DFT results

We ran HLE16 on the (010) surface of Na2HOBr in P21/m (5.6 Å film) and found that its ionization potential is 6.16 eV.
When a (110)-oriented orthorhombic Rb2KOCl surface in Cmcm, #63 (3.9 Å thick film) is calculated with optPBE-vdW, the calculated energy gap is 0.51 eV.
We ran MS1 on cubic Li3Tl in Fm-3m, #225 and found that its electronic DOS in a window of about ±0.4 eV centered on the Fermi energy is 0.381 states/eV per atom.
When a neutral N interstitial in Zr2MnPt9 in P4/mmm (24-atom cell) is calculated with r2SCAN+rVV10 (remark: doubtful: the result may have an error that comes from the set-up or the analysis), the largest single-site spin moment (m_max) is 3.808 Bohr magnetons.
We ran optB88-vdW on a (100)-oriented orthorhombic AgInSe2 surface in Pna21, #33 (14.6 Å thick film) (remark: doubtful: it includes the strain energy of another functional's geometry) and found that its surface energy per unit area is 0.40 J/m².
When hexagonal CaCu2Zn3 in P6/mmm, #191 is calculated with TASK, the electronic DOS in a window of about ±0.4 eV centered on the Fermi energy is 0.403 states/eV per atom.
We ran r2SCAN on the Bi_Pb defect (site 1 of 2) in monoclinic SrCaPb2Te4 in P2/m, #10 (substituted fraction x = 1/8) and found that its total spin magnetic moment of the cell is 1 Bohr magnetons and its largest single-site spin moment (m_max) is 0.483 Bohr magnetons.
We ran HSE06 on the (110) surface of K2ZrF6 in C2/c (11.3 Å film) and found that its calculated direct band gap is 8.059 eV.
When a neutral Pd-on-Ir antisite (4-fold site) in Y2Ir3PdGa4 in P-4m2 (30-atom cell) is calculated with HSE06, the electronic DOS in a window of about ±0.4 eV centered on the Fermi energy is 0.467 states/eV per atom.
When a freestanding sheet of orthorhombic Pb2SBr2 in Cmcm, #63 (1-layer) is calculated with LDA, the ionization potential is 5.43 eV.
When a (110)-oriented tetragonal ScZr4N5 surface in I4/m, #87 (10.1 Å thick film) is calculated with HSE06 (remark: doubtful: it includes the strain energy of another functional's geometry), the surface energy per unit area is 2.37 J/m².
When orthorhombic Rb2Mg2BiAs in Imma, #74 is calculated with HSE06, the excess enthalpy over a mechanical mixture of P4/nmm RbMgAs and P4/nmm RbMgBi is 16.98 meV atom⁻¹.